Computed values

formula  system  theory  remark  +4/+3 trap level above the valence band edge of amorphous InGaZn4O7 [eV]
W_Zn near the a-HfO2/a-InGaZn4O7 interface  depth in a-HfO2 = 0.3 Å, relative to interface 1  HISS  one site in one model; includes a wider rearrangement of the stack; the same calculation in HSE06 missed its lab check  3.35
N-decorated O vacancy near the interface of amorphous Al2O3 on amorphous InGaZn4O7  depth in a-InGaZn4O7 = 2.2 Å, relative to interface 1  TASK  one site in one model; one charge is only metastable; the glass itself may hold the carrier; the defect moves or rebonds away from this site; includes a wider rearrangement of the stack; the same calculation in HSE06 missed its lab check  -0.28